{"formula": "intermediate of the gas-phase ligand exchange Co(Me-amd)2 + Zn(C2H5)2 → Co(Me-amd)(C2H5) + Zn(Me-amd)(C2H5)", "case": "quartet, with both the old and the new bonds; Me-amd: N,N'-dimethylacetamidinate", "xc": "r2SCAN-D4//ωB97X-D3(BJ)", "remark": "not checked against measurements", "298 K enthalpy referenced to the isolated reactants [kJ/mol]": -90.8}
{"formula": "amorphous TeO2", "case": "reaction Te-O + H2O → Te-OH + H-O of one molecule with one Te-O bond, at one 1.86 Å bond picked as typical, with the attacked Te bonded to 4 O, and the leaving O to 2 Te at an angle of 156° to the bond, at the transition state", "xc": "r2SCAN+rVV10", "remark": "a learned potential made the glass; other bonds change too", "net atomic charge on the attacked Te (Bader) [e]": 2.38, "net Bader charge on the departing O [e]": -1.23, "net Bader charge on the reacting molecule's O [e]": -1.28, "net atomic charge of the transferred H from Bader analysis [e]": 0.64}
{"formula": "HfSiO4", "sg": "I41/amd", "case": "P on Si's site next to Ti on Hf's site, charge -1, spin 1, about Cs symmetry, nucleus: Hf with 8 O at 2.12 to 2.31 Å, 3.6 Å from the atom with the most spin", "xc": "hybrid DFT (HSE06)", "Voronoi spin population of the atom [electrons]": 0.006, "d-projected spin magnetization within the atom's PAW sphere [electrons]": 0.006}
{"formula": "hydroxylated monoclinic ZrO2(-111), with 2.3 terminal OH, 2.3 bridging OH and 2.3 H2O per nm²", "case": "C atom (in C2H5Zn; bonded to 2 H, C and Zn) of the adsorbed product of the step O-H* + ZnEt2 → O-ZnEt* + C2H6, coverage 0.75 per nm²", "xc": "PBEsol ΔSCF on r2SCAN+rVV10 geometries", "remark": "not checked against measurements; the product may have lower forms", "C 1s CLS relative to C bonded to 2 H, C and Zn in gas-phase DEZ [eV]": -1.00}
{"formula": "gaseous SbO2(OH)", "case": "name: hydroxodioxoantimony", "xc": "G0W0@ωB97X-D3(BJ)//ωB97X-D3(BJ)", "remark": "not checked against measurements", "binding energy of occupied level 8 counted down from the HOMO, degenerate levels counted once [eV]": 19.4, "binding energy of occupied level 9 counted down from the HOMO, degenerate levels counted once [eV]": 29.1, "binding energy of occupied level 10 counted down from the HOMO, degenerate levels counted once [eV]": 32.4}
{"formula": "intermediate of the gas-phase protolysis TaI5 + (CH3)2NNH2 → Ta(CH3N(CH3)NH)I4 + HI", "case": "singlet state, with the old H-N and the new Ta-N as its only reacting bonds", "xc": "r2SCAN-D4//ωB97X-D3(BJ)", "remark": "not checked against measurements", "298 K enthalpy referenced to the isolated reactants [kJ/mol]": -43.1}
{"formula": "clean (10-10) surface of wurtzite ZnO", "case": "surface Zn atom (bonded to 3 O, and to N of the adsorbate; 0.1 Å above the adsorbate-free surface's top heavy atom; one of 2 alike) beside the adsorbed product of the step SiH2(NEt2)2 → SiH2(NEt2)* + NEt2*, at a coverage of 0.75/nm²", "xc": "r2SCAN+rVV10", "remark": "the product may have lower forms", "minimum bond distance r_min(Zn–O) [angstrom]": 1.93, "maximum Zn–O bond length [angstrom]": 2.02, "Zn–N(ads) bond length [angstrom]": 2.08}
{"formula": "transition state of the gas-phase protolysis Si(CH3)3(N(CH3)2) + CH3SH → Si(CH3)3(SCH3) + HN(CH3)2", "case": "on the singlet potential energy surface", "xc": "ωB97X-D3(BJ)", "length of the forming H–N bond [angstrom]": 1.05, "Mayer bond order of the forming H-N bond": 0.81}
{"formula": "the reactant complex of the gas-phase ligand exchange HfH2I2 + SiH4 → HfH3I + SiH3I", "case": "singlet", "xc": "ωB97X-D3(BJ)", "relative entropy at 298 K and 1 bar (vs. separated reactants) [J/(mol K)]": -146.2, "bond length d_Hf–Si of the additional bond between the two reacting species [angstrom]": 2.81, "Mayer bond order for the additional inter-reactant Hf-Si bond": 0.41, "bond length d_Hf–H of the additional bond between the two reacting species [angstrom]": 2.22, "Mayer bond order for the additional inter-reactant Hf-H bond": 0.16, "Hirshfeld partial charge summed over the first reactant's atoms [e]": -0.18}
{"formula": "CH3CH(CH3)OH* → CH3C(CH3)OH* + H* on Ru(0001) already carrying 2.9 × 10¹⁴ CH2CHCH2/cm²", "case": "periodic surface cell of 1.02 square nanometres", "xc": "RPBE//rev-vdW-DF2", "remark": "any barrier to entering the layer is left out", "transition-state energy relative to the gas-phase reactant [eV]": 1.91}
{"formula": "acid–base equilibrium [Au(HSO4)(H2O)3]²⁺ ⇌ H⁺ + [Au(SO4)(H2O)3]⁺ in aqueous medium", "case": "ligand, in any protonation state: sulfate", "xc": "PBE0-D3(BJ)/SMD//B3LYP-D4 with 12 explicit outer waters", "remark": "the same calculation in ωB97M-V/SMD missed its lab check; the method's mean absolute error on like measurements is 2.2 log units", "pKa value at 25 °C": -9.5}
{"formula": "amorphous In-Zn mixed oxide with a molar In-to-Zn ratio of 1:2", "case": "In atom (bonded to 5 O; 3.88 Å from the defect) at an O vacancy (charge 0; the missing O was bonded to 1 In and 3 Zn; nearest metals Zn at 1.5 Å, Zn at 1.7 Å, Zn at 1.8 Å, In at 2.8 Å and In at 2.9 Å)", "xc": "HSE06 on r2SCAN geometries", "remark": "such values missed their lab check, which had only other elements; a learned potential made the glass", "¹¹⁵In NMR quadrupolar coupling parameter C_Q [MHz]": 168}
{"formula": "amorphous In-Ga-Zn oxide (In:Ga:Zn = 4:2:3)", "case": "O atom (bonded to 1 In, 1 Ga and 1 Zn; 3.02 Å from the defect) at interstitial H (charge -1; as H on metal; nearest metals Zn at 1.6 Å, In at 2.0 Å, Zn at 2.7 Å, Zn at 2.8 Å and Zn at 3.1 Å)", "xc": "DFT (r2SCAN)", "remark": "not checked against measurements; a learned potential made the glass; usually not the lowest form at this charge; includes a lasting rearrangement of the glass; without the cell's charged background, about 0.2 eV higher per unit of positive charge; with the core hole its sign may differ", "initial-state O 1s core-level binding energy shift relative to the O average in the defect-free film [eV]": -0.37, "ΔEB(O 1s, initial state) with respect to the same site in the defect-free cell [eV]": -0.13}
{"formula": "wurtzite AlN", "case": "boron–magnesium defect pair (B_Al–Mg_Al), charge 0, spin 1/2, about Cs symmetry, nucleus: Mg with 4 N at 2.02 to 2.12 Å, part of the defect, 3.08 Å from the atom with the most spin", "xc": "PBEsol on HSE06 geometries", "²⁵Mg NQCC [MHz]": -5.55, "Voronoi spin population of the atom [electrons]": 0.000}
{"formula": "amorphous In-Zn mixed oxide with a molar In-to-Zn ratio of 5:1", "case": "H atom (of a hydroxyl; nearest O at 0.996 and 1.64 Å; its O has In at 2.28 Å (which has 6 O), In at 2.29 Å (6 O), In at 2.45 Å (6 O)) at interstitial H (charge -1; as a hydroxyl; nearest metals In at 2.6 Å, In at 2.8 Å, In at 2.8 Å, In at 2.8 Å and In at 2.8 Å)", "xc": "LAK on r2SCAN geometries", "remark": "such values missed their lab check, which had only other elements; a learned potential made the glass; it may ionize in a larger cell; metals trap two of the electrons, and in HSE06 such forms are almost never as stable as charge +1; includes a lasting rearrangement of the glass", "electric quadrupole coupling constant C_Q of the ²H nucleus [MHz]": 0.199, "quadrupolar asymmetry parameter ηQ": 0.02}
{"formula": "the reaction cyclo[C(CH3)CH(Si)CHCHCH]* → (MeCp)* + Si* on Sc/Si-terminated ScSi(010) (axes c < a < b)", "xc": "harmonic transition-state theory on optB88-vdW//rev-vdW-DF2", "remark": "the same calculation in rev-vdW-DF2 missed its lab check on barriers; no saddle, as the path falls straight to the products", "log10(kf/s⁻¹) at 200 °C": 11.4, "log10(kf/s⁻¹) at 300 °C": 11.6, "log10(kf/s⁻¹) at 400 °C": 11.7, "log10 of the reverse rate constant in s⁻¹ at 300 °C, per site at unit coverages": -1.0}
{"formula": "homogeneous gas reaction in which Mo(CH2CHCH2)4 and AlH3 swap ligands to yield MoH(CH2CHCH2)3 and AlH2(CH2CHCH2)", "xc": "PW6B95-D3(BJ)//ωB97X-D3(BJ)", "remark": "not checked against measurements", "molar reaction enthalpy ΔrH at T = 298 K [kJ/mol]": 25.0}
{"formula": "Si(110), with one H on each top Si atom, after replacing 9.6 H per nm² by I", "case": "1.25 nm² cell", "xc": "r2SCAN+rVV10", "remark": "a rebuilt layer, which a real surface needn't reach", "q_I from Bader charge analysis, averaged over added I with 1 Si in the first coordination shell [e]": -0.51, "d_I-Si (avg.), added I bound to 1 Si [angstrom]": 2.458}
{"formula": "orthorhombic (Pca2_1) ZrO2(001) ferroelectric capacitor with Pt(111) electrodes at zero bias", "case": "single-domain slab with 8 cation planes, fcc platinum strained to fit it, atomically abrupt interfaces, polarization measured from the cubic fluorite structure", "xc": "PBEsol in Quantum ESPRESSO on r2SCAN+rVV10 geometries", "remark": "the same calculation in HSE06 missed its lab check; the electrode is strained by up to 5.3%; an electrode reconstructed", "Schottky barrier for holes ΦBp (P toward the contact) [eV]": 1.24}
{"formula": "α-cristobalite SiO2(101) with a single-silanol surface concentration of 4.9 × 10¹⁴ cm⁻²", "case": "reaction O-Zr(NMe2)2(OH)* + H2O → O-Zr(NMe2)(OH)2* + HNMe2 (co-reactant's ligand exchange; following O-H* + Zr(NMe2)4 → O-Zr(NMe2)3* + HNMe2 and then O-Zr(NMe2)3* + H2O → O-Zr(NMe2)2(OH)* + HNMe2; the grafted Zr is bonded to one O and one OH of the surface), computational cell spanning 1.63 nm^2", "xc": "r2SCAN+rVV10", "remark": "charges from the smooth valence density", "Bader partial charge q of the Zr reaction center in the transition state [e]": 2.58, "Bader partial charge q of the N reaction center in the transition state [e]": -1.30, "Bader partial charge q of the O reaction center in the transition state [e]": -1.31, "Bader partial charge q of the H reaction center in the transition state [e]": 0.57}
{"formula": "monoclinic HfO2", "case": "vacancy–hydrogen defect pair (Va_Hf–H_i), overall spin moment 1 μB when the defect charge is -2, 0 μB when it is -3", "xc": "r2SCAN + one-dimensional multiphonon theory with HSE06 coupling", "remark": "one charge is never the lowest (negative U); the host also self-traps holes; from an extrapolated curve; near or past the s-wave limit, so it only shows fast capture; depends on where the coupling is taken; such values missed their lab check badly, and real capture can be far faster", "direct multiphonon hole capture cross-section at room temperature, charge state -3 [cm²]": 1.3e-12}
{"formula": "pristine Mo(110) slab", "case": "band of the bend of CH bonded to two C and Co (the 2nd highest in wavenumber of 6 such; one mode per cell) at the reacting site after the step CoCp(CO)2 → Co(C5H5)(CO)* + CO*, slab model with a cell area of 1.1 nm²", "xc": "DFT-PBEsol", "remark": "not checked against measurements; the product may have lower forms", "IR intensity per cell from the dynamic dipole normal to the surface [km/mol]": 0.0}
{"formula": "aqueous cleavage of the Si-Si bond of SiH(OSiH3)2-SiH3 (a cluster model of silicon's native oxide) by F⁻ with NH4⁺", "case": "microsolvated by 3 additional H2O, c(preassociated etchant) = 1 mol/L, associative path", "xc": "LC-ωPBE-D3(BJ)/SMD//B3LYP-D4", "remark": "this method missed its lab check; the change with temperature is unreliable; B3LYP-D4 and ωB97M-V disagree, so the saddle may be misplaced", "log10 of the reaction rate per bond in 1/s from the Eyring equation at 80 °C with the preassociated etchant complex at 1 M": 0.7}
{"formula": "Al2O3/Al0.25Ga0.75N(0001) stack", "case": "Ga atom (bonded to 1 O at 1.91 Å and 3 N at 1.93 to 1.97 Å; 3.5 Å from the defect's centre; 0.9 Å into the Al0.25Ga0.75N from the interface at the Ga face (0001) of Al0.25Ga0.75N) at interstitial H (charge +1; 0.7 Å into the amorphous Al2O3 from the interface at the Ga face (0001) of Al0.25Ga0.75N) in a stack", "xc": "r2SCAN ΔSCF on HSE06 geometries", "remark": "atoms' shifts narrowly missed their lab check; one small model of the interface; the glass has partly ordered; a bond of the stack has broken", "Ga 2p binding energy shift referenced to the average in the interior of defect-free Al0.25Ga0.75N [eV]": 0.81}
{"formula": "cleavage of fluorine from surface-bound Al(CH3)F2, with Al(CH3)F and F both staying adsorbed, on NiAl(100) terminated by aluminum", "xc": "harmonic transition-state theory on RPBE//rev-vdW-DF2", "log10(kf/s⁻¹) at 200 °C": 9.7, "log10(kf/s⁻¹) at 300 °C": 10.3, "log10(kf/s⁻¹) at 400 °C": 10.7, "log10 of the reverse rate constant in s⁻¹ at 300 °C, per site at unit coverages": 9.2, "log10 of the reaction probability per gas-surface collision at 300 °C": 0.0}
{"formula": "gaseous AuCl2", "case": "name: gold dichloride", "xc": "B2GP-PLYP-D3(BJ)//ωB97X-D3(BJ)", "remark": "this method's mean absolute error is over its lab check's limit", "EA_ad [eV]": 4.47}
{"formula": "reactant complex of the gas-phase reaction MoO2(acac)2 + cyclo[NHSiH2NHSiH2] → MoO2(NHSiH2NHSiH2OC(CH3)(CHC(O)(CH3)))(acac)", "case": "singlet; second reactant: a molecular model of a silazane ring of two Si; surface modeled: silicon nitride; acac: acetylacetonate", "xc": "PBE0-D3(BJ)//ωB97X-D3(BJ)", "remark": "not checked against measurements; a structure keeps a stray imaginary mode", "298 K enthalpy referenced to the isolated reactants [kJ/mol]": -34.8}
{"formula": "step H2O* → OH* + H* on hfac-precovered Rh(211) (1.7 hfac/nm²)", "case": "1.78 nm² cell, hfac: hexafluoroacetylacetonate", "xc": "harmonic transition-state theory on rev-vdW-DF2", "remark": "this method missed its lab check on clean surfaces' barriers; the layer has a lower arrangement that the search missed; counts from the reactant's rearranged layer; the search may have missed a lower arrangement of the layer; any barrier to entering the layer is left out", "log10 of the reactive sticking probability at 300 °C, assuming no blocking by the layer": -2.4}
{"formula": "ordered Hf0.5Zr0.5O2", "sg": "Pc, no. 7", "case": "lanthanum–tantalum defect pair (La_Zr–Ta_Hf), ordered phase of the alloy, minimum-energy defect configuration at each q", "xc": "DFT (r2SCAN)", "remark": "the supercell may bias an open shell's anisotropy; not checked against measurements", "gradient of formation energy against tensile biaxial strain, (001) plane, charge -1, p-type limit (EF at VBM) [meV/%]": -210, "strain derivative of the defect formation energy under uniaxial tension along [100], charge state -1, Fermi level at the VBM [meV/%]": -23}
{"formula": "monoclinic P21/c Hf0.5Zr0.5O2 with 3.12% Mg substitution on the cation sublattice and, on the O sublattice, 1.56% charge-compensating plus 1.56% uncompensated vacancies", "case": "relaxed lattice parameters and positions (zero stress), one Zr16Hf15MgO62 SQS, no configurational averaging", "xc": "HSE06 on r2SCAN+rVV10 geometries", "remark": "not checked against measurements", "ΔE vs. Pca2_1 [meV per formula unit]": -58.6}
{"formula": "hexagonal TaN", "sg": "P-62m, no. 189", "case": "rhodium diffusing interstitially", "xc": "RPBE on r2SCAN geometries", "remark": "not checked against measurements; may not be converged with the cell's size", "formation energy of the highest transition state for Rh migration, referenced to bulk Rh [eV]": 9.29}
{"formula": "initially clean Ge(100)-p(2×2) (asymmetric dimers) with 3.1 F/nm² added", "case": "recoil ejection of GeF from the surface, single 5.666 eV recoil event, entire GeF fragment knocked perpendicularly away from the surface, initially held by 3 Ge–Ge bonds with its Ge atom 1.67 Å lower than the highest atom, lateral cell area 1.28 nm², 0 K", "xc": "r2SCAN molecular dynamics", "change in GeF height from 0 to 174.07 fs [angstrom]": 3.52, "change in GeF height from 0 to 219.84 fs [angstrom]": 4.01}